Calculated properties

When Zn3SnSeTe3 [P4/mmm] is calculated with PBEsol, the elastic constant C33 is 104.3 GPa, the elastic constant C44 is 24.84 GPa, the Poisson's ratio (Hill average) is 0.292, the longitudinal speed of sound in a polycrystal is 3.744 km/s, the transverse speed of sound in a polycrystal is 2.030 km/s and the elastic Debye temperature is 233.9 K.
We ran PBEsol on LaSc5Al4 [P4/mmm] and found that its elastic constant C33 is 80.42 GPa, its elastic constant C44 is 68.73 GPa, its Poisson's ratio (Hill average) is 0.239, its longitudinal speed of sound in a polycrystal is 5.597 km/s, its transverse speed of sound in a polycrystal is 3.277 km/s and its elastic Debye temperature is 394.0 K.
We ran HSE06 on Hf2GaC [P6_3/mmc] and found that its elastic constant C33 is 276.0 GPa, its elastic constant C44 is 108.1 GPa, its Poisson's ratio (Hill average) is 0.191, its longitudinal speed of sound in a polycrystal is 5.215 km/s, its transverse speed of sound in a polycrystal is 3.222 km/s and its elastic Debye temperature is 417.1 K.
We ran PBEsol on Ir5Pt [P4/mmm] and found that its elastic constant C33 is 571.9 GPa, its elastic constant C44 is 221.5 GPa, its Drude plasma energy (mean over directions) is 8.547 eV, its Drude plasma energy (in the basal plane) is 8.911 eV, its Drude plasma energy (along c) is 7.767 eV and its resistivity times mean free path, ρλ (mean over directions) is 4.391 10⁻¹⁶ Ω m².
When Cu3BiTe4 [I4/mmm] is calculated with PBEsol, the elastic constant C33 is 160.2 GPa, the elastic constant C44 is 17.61 GPa, the Poisson's ratio (Hill average) is 0.344, the longitudinal speed of sound in a polycrystal is 3.541 km/s, the transverse speed of sound in a polycrystal is 1.729 km/s and the elastic Debye temperature is 202.1 K.
We ran HSE06 on MgLa2TlN [P4/mmm] and found that its elastic constant C33 is 95.50 GPa, its elastic constant C44 is 64.86 GPa, its Poisson's ratio (Hill average) is 0.234, its longitudinal speed of sound in a polycrystal is 4.341 km/s, its transverse speed of sound in a polycrystal is 2.560 km/s and its elastic Debye temperature is 293.2 K.
We ran PBEsol on Ta3TiV2C6 [P3m1] and found that its elastic constant C33 is 551.8 GPa, its elastic constant C44 is 244.3 GPa, its Poisson's ratio (Hill average) is 0.224, its longitudinal speed of sound in a polycrystal is 7.607 km/s, its transverse speed of sound in a polycrystal is 4.536 km/s and its elastic Debye temperature is 692.4 K.
When B2AsBi [P-4m2] is calculated with r2SCAN, the elastic constant C33 is 209.0 GPa, the elastic constant C44 is 104.7 GPa, the Poisson's ratio (Hill average) is 0.164, the longitudinal speed of sound in a polycrystal is 5.510 km/s, the transverse speed of sound in a polycrystal is 3.494 km/s and the elastic Debye temperature is 445.9 K.
We ran rVV10 on Nb2Se [P4/nmm] and found that its elastic constant C33 is 72.42 GPa, its elastic constant C44 is 20.88 GPa and its Poisson's ratio (Hill average) is 0.274.
When Ta2CoAl3 [R-3m] is calculated with HSE06, the elastic constant C33 is 372.3 GPa, the elastic constant C44 is 125.3 GPa, the Poisson's ratio (Hill average) is 0.255, the longitudinal speed of sound in a polycrystal is 5.920 km/s, the transverse speed of sound in a polycrystal is 3.396 km/s and the elastic Debye temperature is 460.9 K.
We ran GAM on NaAlS2 [P-4m2] and found that its elastic constant C33 is 76.86 GPa, its elastic constant C44 is 6.26 GPa, its Poisson's ratio (Hill average) is 0.364, its longitudinal speed of sound in a polycrystal is 5.564 km/s, its transverse speed of sound in a polycrystal is 2.573 km/s and its elastic Debye temperature is 303.0 K.
When LaZn2Ga3 [P6/mmm] is calculated with PBEsol, the elastic constant C33 is 147.7 GPa, the elastic constant C44 is 27.58 GPa, the Drude plasma energy (mean over directions) is 6.197 eV, the Drude plasma energy (in the basal plane) is 6.252 eV, the Drude plasma energy (along c) is 6.086 eV and the resistivity times mean free path, ρλ (mean over directions) is 11.15 10⁻¹⁶ Ω m².